Computed values

With RPBE on rescaled rev-vdW-DF2 geometries, we obtain for Pd incorporated at one Si lattice site lying 2.1 Å under the mixed Ru/Si termination of CsCl-type RuSi(110) (remark: the same calculation in rev-vdW-DF2 missed its lab check on pure metals) a Pd_Si defect formation energy with chemical potentials from solid Pd and solid Si of 2.18 eV and a segregation energy E_seg with respect to the same type of site at a depth of 4.2 Å (negative if this site is favoured) of -0.10 eV.

With rev-vdW-DF2, we obtain for substitutional Pd at the Co site 4.3 Å below the Co/Si-terminated CoSi(100) surface (remark: this method missed its lab check on pure metals; the clean slab may be magnetic) a formation energy of substitutional Pd on the Co site, referenced to solid Pd and ferromagnetic solid Co of 0.72 eV.

Calculations on Zn_Ti in a-Ti42Si8N50 (average over sites) with r2SCAN (remark: not checked against measurements; a learned potential made the glass) yield a substitutional energy with respect to bulk zinc and bulk titanium of 2.65 eV.

With RPBE on rescaled rev-vdW-DF2 geometries, we obtain for As in place of one Ni atom 5.2 Å below the ferromagnetic Ni(100) surface (remark: the same calculation in rev-vdW-DF2 missed its lab check on pure metals) an energy to replace one nickel atom with arsenic, referred to gaseous AsH3 less 3/2 H2 and to ferromagnetic solid nickel of -0.80 eV.

Calculations on W_Ni in a-Ni50Zr50 (average over sites) with r2SCAN (remark: not checked against measurements; a learned potential made the glass; only 2 sites gave a value) yield a substitutional energy with respect to bulk tungsten and bulk nickel of 1.88 eV.

With RPBE on rescaled rev-vdW-DF2 geometries, we obtain for Br substituting for one Ti atom at a depth of 5.1 Å in Si/Ti-terminated TiSi(210) (axes b < c < a) (remark: the same calculation in rev-vdW-DF2 missed its lab check on pure metals) a substitution energy of Br for Ti (Br referenced to gas-phase HBr minus ½ H2, Ti to solid Ti) of 6.25 eV.

Calculations on a single Nb dopant replacing a host atom 4.6 Å under the Ta(110) surface with r2SCAN+rVV10 on rescaled rev-vdW-DF2 geometries (remark: the same calculation in rev-vdW-DF2 missed its lab check on pure metals) yield a Nb_Ta defect formation energy with chemical potentials from solid Nb and solid Ta of 0.00 eV.

With RPBE on rescaled rev-vdW-DF2 geometries, we obtain for substitutional Nb at the Co site 3.8 Å below the Co/Si-terminated CoSi2(110) surface (remark: the same calculation in rev-vdW-DF2 missed its lab check on pure metals; metastable, as the impurity lies lower away from the site) a formation energy of substitutional Nb on the Co site, referenced to solid Nb and ferromagnetic solid Co of 2.07 eV.